With hybrid DFT (HSE06), we obtain for a Sc substitutional on Hf adjacent to an O vacancy in baddeleyite-type HfO₂ (charge +2, spin 1/2, on the O site with 3 Hf at a mean 2.08 Å, about C1 symmetry, nucleus: Sc with 6 O at 2.04 to 2.17 Å, part of the defect, 2.17 Å from the atom with the most spin) (remark: transition-metal guests' couplings missed their lab check) a smallest-magnitude principal value of the ⁴⁵Sc hyperfine tensor of -9.05 MHz, a principal ⁴⁵Sc hyperfine coupling constant (second largest in magnitude) of -13.7 MHz, an eigenvalue of the hyperfine matrix A(⁴⁵Sc) with the largest absolute value of -14.7 MHz and a core contribution to the ⁴⁵Sc Fermi contact term of 1.29 MHz.